Formula & Case & Functional & Remark & Result \\
\hline
otherwise H-covered Si(001) with a (2×1) reconstruction & reaction Br* + H* → HBr(g) (recombinative desorption) at neighbouring atoms of two dimers in one row (Si-Br and Si-H), A = 2.36 nm² per surface cell & r2SCAN+rVV10 & not checked against measurements & reaction energy ΔEr to the isolated products 3.23 eV; reaction energy ΔE before by-product desorption, products adsorbed 2.91 eV; desorption energy of the gas-phase product 0.33 eV \\
scission of surface-bound CC(CF₃)O into surface-bound CF₃CO and a carbon adatom on Ir(111) & - & RPBE//rev-vdW-DF2 & not checked against measurements & ΔE_rxn (species adsorbed separately) -0.18 eV \\
reaction Al(CH2CHCH2)(N(CH3)2)* → Al(N(CH3)2)* + CH2CHCH2* on Al/Rh-terminated RhAl(110) & - & optB88-vdW//rev-vdW-DF2 & this method puts whole depositions too far uphill & ΔE_rxn (species adsorbed separately) -0.06 eV \\
hybrid organosilica glass (SiCOH) with CH₂ substituted for one in four bridging oxygens (simulation cell Si₃₂C₁₆O₄₈H₃₂) & reaction Si-O + NH3 → Si-NH2 + H-O of one molecule with one Si-O bond, mean value for 3 representative bonds & PBE0-D3(BJ) on r2SCAN+rVV10 geometries & the same calculation in r2SCAN+rVV10 missed its lab check on reaction energies; the glass is a bond-switching model & energy of the product minus that of the free molecule plus the empty glass 1.27 eV \\
decomposition of surface-bound CH₃CH₂CH₂CH₃ to surface-bound CH₃CH₂CH₂CH₂ and hydrogen adatom on W(110) & - & rev-vdW-DF2 & not checked against measurements & ΔE_rxn (species adsorbed separately) -0.80 eV \\
the reaction C2H5* → CH3* + CH2* on Rh(211) & - & optB88-vdW//rev-vdW-DF2 & not checked against measurements & ΔE_rxn (species adsorbed separately) -0.02 eV \\
decomposition of surface-bound BHBr₂ to surface-bound BHBr and bromine adatom on Mo(321) & - & r2SCAN+rVV10//rev-vdW-DF2 & not checked against measurements & ΔE_rxn (species adsorbed separately) -1.19 eV \\
bare Ru(0001) & reaction [C2H5O]* + HfCl4 → Cl* + [C2H5O]HfCl3* at a full inhibitor layer of ethanol (bound by EtOH → C2H5O* + ½ H2; 5.7 per nm²), less one molecule per cell,, 1.57 nm² cell & r2SCAN+rVV10 & not checked against measurements; the separated products may be too high & ΔE, separated reactants → separated products -0.81 eV \\
reaction iPr-amd* → CH3CH(CH3)NC(CH3)NC(CH3)CH3* + H* on Co/Si-terminated CoSi(100) & iPr-amd: N,N'-diisopropylacetamidinate & optB88-vdW//rev-vdW-DF2 & not checked against measurements & ΔE_rxn (species adsorbed separately) 0.37 eV \\
surface dissociation step CH₂* + * → CH* + H* on Al/Sc-terminated Al₃Sc(111) & - & optB88-vdW//rev-vdW-DF2 & not checked against measurements & ΔE_rxn (species adsorbed separately) 0.41 eV \\
hydroxylated ZrO₂(-111) in the monoclinic phase, with 4.5 bridging OH/nm² & reaction O-H* + HfCl4 → O-HfCl3* + HCl at a full inhibitor layer of aniline (bound by aniline + OH* → C6H6N* + H2O; 2.3 per nm²), less one molecule per cell,, A = 1.33 nm² per cell & rev-vdW-DF2//r2SCAN+rVV10 & not checked against measurements; the separated products may be too high & ΔE, separated reactants → separated products -1.49 eV \\
NiAl(110) at a terrace Cl density of 4.3 per nm² & etch step *AlCl + *Cl → AlCl2(g) (the Al is an adatom, and takes Cl from the terrace), surface area of 0.92 nm² per cell & RPBE//r2SCAN+rVV10 & not checked against measurements & E_rxn to the adsorbed product state -0.52 eV \\